Simulation summary

Q: What does HSE give for CdSnSeTe (P4mm)?
A: The volume is 28 Å³/atom.

Task: estimate the GGA-PBEsol result for Ti2VNi (P4/mmm) (remark: without LO-TO splitting).
Answer: highest zone-center phonon 288 cm-1

Q: What does GGA-PBEsol give for SnSi3 (R3m) (remark: doubtful)?
A: The lattice thermal conductivity along the c axis at 300 K is 34.03 W/(m K).

Q: What does r²SCAN give for ordered GaP0.4As0.4Sb0.2 (R3m) (remark: doubtful: the gap is so narrow that the bands may be crossed or inverted)?
A: The calculated band gap is 0.1 eV.

Q: What does GGA-PBEsol give for Hf2Si (P63/mmc)?
A: The formation energy is -0.5 eV/atom.
Experiment gives Hf2Si (I4/mcm) a formation enthalpy of -190 kJ/mol (298 K).

Task: estimate the r²SCAN result for MgZn3S3Te (P3m1) (remark: without LO-TO splitting).
Answer: highest zone-center phonon 397 cm-1

Q: What does N12 give for GaZr2C (R-3m)?
A: The density of states within about 0.2 eV of the Fermi level is 0.335 states/eV per atom, the mean Fermi velocity is 5.109 10⁵ m/s, the Drude plasma energy (mean over directions) is 4.083 eV, the Drude plasma energy (in the basal plane) is 4.650 eV, the Drude plasma energy (along c) is 2.601 eV and the resistivity times mean free path, ρλ (mean over directions) is 17.21 10⁻¹⁶ Ω m².

Task: estimate the GGA-PBEsol result for AlIn2P2As (I-4m2).
Answer: electron effective mass 0.08 m_e

Task: estimate the GGA-PBEsol result for ordered In1.5Al0.5NSb (Pm).
Answer: formation energy -0.1 eV/atom

Q: What does GGA-PBEsol give for SnIn2ZnP4 (I-42m)?
A: The formation energy is -0.2 eV/atom.

Task: estimate the PET-OMAD-S+D3(BJ) (machine-learned potential) result for Pt2Br5ClI2 (Cm).
Answer: shear modulus (Hill average) 18.14 GPa, Young's modulus (Hill average) 46.55 GPa, highest zone-centre vibration of the computed cell 266.5 cm⁻¹, energy of mixing from PtCl3I and PtBr3I in the C2/m structure 6.268 meV/atom and Poisson's ratio (Hill average) 0.283

Q: What does mBJ give for MgCaPH (P4/nmm)?
A: The electron effective mass is 0.47 m_e.

Q: What does r²SCAN give for MoZr2C (P-6m2)?
A: The density is 7.176 g/cm³, the mean distance to the nearest neighbour is 2.421 Å, the lattice constant a is 3.166 Å, the lattice constant c is 15.48 Å and the mean distance from the Mo site to its 3 nearest neighbours is 2.137 Å.

Task: estimate the GGA-PBEsol result for ordered Mg0.25Cd0.75S (P-43m).
Answer: volume 24 Å³/atom

Q: What does r²SCAN give for InGaAl2N4 (R-3m) (+2% biaxial strain in the (0001) plane, other dimensions held)?
A: The mean distance to the nearest neighbour is 2.124 Å, the shortest distance from N to its first shell of neighbours is 2.085 Å and the longest distance from N to its first shell of neighbours is 2.290 Å.

Task: estimate the HISS result for Ni2Y2CSi2 (C2/m) (at 1.5 GPa).
Answer: calculated band gap 0.0 eV

Q: What does r²SCAN give for MgTaCu2 (P4/mmm)?
A: The density of states within about 0.2 eV of the Fermi level is 0.566 states/eV per atom, the mean Fermi velocity is 5.951 10⁵ m/s, the Drude plasma energy (mean over directions) is 6.437 eV, the Drude plasma energy (in the basal plane) is 6.903 eV, the Drude plasma energy (along c) is 5.386 eV and the resistivity times mean free path, ρλ (mean over directions) is 8.206 10⁻¹⁶ Ω m².

Task: estimate the r²SCAN result for Fr2AsOCl3F2 (Cm).
Answer: volume 28 Å³/atom

Task: estimate the r²SCAN result for CsScGeBr3Cl3 (P1).
Answer: formation energy -1.8 eV/atom

Task: estimate the WC result for TlLiI2 (Cmcm).
Answer: hole mass (harmonic mean over directions) 0.524 m_e

Q: What does r²SCAN give for ordered MgS0.6Se0.2Te0.2 (Imm2) (at 1 GPa) (remark: without LO-TO splitting)?
A: The highest zone-center phonon is 388 cm-1.

Q: What does GGA-PBEsol give for PtPd2MnO6 (Cmmm) (+1.5% biaxial strain in the (001) plane) (remark: without LO-TO splitting)?
A: The highest zone-center phonon is 716 cm-1.

Q: What does GGA-PBEsol give for TiWRu4Al2 (P4/mmm) (remark: doubtful)?
A: The resistivity at 300 K is 25 μΩ cm.

Q: What does r²SCAN give for ordered In0.25Ga0.25Al0.5P (Cm) (-1.5% biaxial strain in the (001) plane)?
A: The longest distance from In to its first shell of neighbours is 2.525 Å and the strain normal to the (001) plane is 1.214 %.

Q: What does GGA-PBEsol give for InSr3 (P4/mmm)?
A: The density of states within about 0.2 eV of the Fermi level is 1.023 states/eV per atom, the mean Fermi velocity is 3.282 10⁵ m/s, the shear modulus (Hill average) is 10.48 GPa, the Young's modulus (Hill average) is 26.35 GPa, the elastic constant C11 is 33.03 GPa and the elastic constant C12 is 8.89 GPa.

Task: estimate the GGA-PBEsol result for GaSb2BP4 (Pm).
Answer: elastic Debye temperature 288.7 K

Q: What does GW (G0W0 from HSE06) give for BaSrScNbO6 (Cm) (-0.5% biaxial strain in the (001) plane)?
A: The calculated smallest direct gap is 4.984 eV.

Task: estimate the r²SCAN-L result for ZrPtS3Te (P3m1).
Answer: density of states within about 0.2 eV of the Fermi level 0.176 states/eV per atom

Q: What does GGA-PBEsol give for PdCoMn4Mo6 (I4/mmm) (on the lattice of V6Mn4CoPd)?
A: The density of states within about 0.4 eV of the Fermi level is 1.066 states/eV per atom, the spin polarisation near the Fermi level is -3.44 % and the largest spin moment on one atom is 0.743 μB.

Task: estimate the LAK result for Sr3SSe2 (P-3m1) (-0.5% uniaxial strain along [1-100]).
Answer: calculated smallest direct gap 3.387 eV

Task: estimate the r²SCAN result for marcasite-type ruthenium dinitride (at 6 GPa) (remark: without LO-TO splitting).
Answer: highest zone-center phonon 1034 cm-1

Q: What does GGA-PBEsol give for Cu2SnSb (R-3m)?
A: The bulk modulus is 83 GPa.